Simulation summary

r2SCAN on r2SCAN+rVV10 geometries gives a surface Ta atom (bonded to 5 N, and to C of the adsorbate; 0.6 Å below the adsorbate-free surface's top heavy atom; one of 2 alike) beside intact adsorbed hexafluoroacetylacetone (enol) on clean c-TaN(100) with a distorted structure (at a coverage of 0.65/nm²) (remark: the thin slab distorts; the surface is metastable, as it has a lower form) a Bader atomic charge q(Ta) in the electronic ground state of 1.91 e, a final-state Bader charge of Ta, including the core-hole charge of 1.40 e and a difference between the highest and lowest initial-state Ta 4f7/2 shifts of like atoms of 0.09 eV.